First-principles data

orthorhombic Zr2V2Cu3AgGa8 in Fmm2 by r²SCAN+D3(BJ)-ATM (remark: doubtful: it includes the strain energy of another functional's geometry) → energy of mixing from ZrVCu2Ga4 and ZrVAg2Ga4 in the P4mm structure 24.50 meV/atom